DFT results

Crystal, Symmetry, System, Functional, Diffusion barrier of interstitial copper along the most favourable path [eV]
Be4B6O13, I-43m, "ion: Cu, by: interstitial, directions: 1", "r²SCAN (on a learned potential's structures, which DFT didn't relax again where its forces were small, with any size correction from that potential's own relaxations)", 4.53
Ca8In2O11, Cmcm, -, "r²SCAN (on a learned potential's structures, which DFT didn't relax again where its forces were small, with any size correction from that potential's own relaxations)", 1.68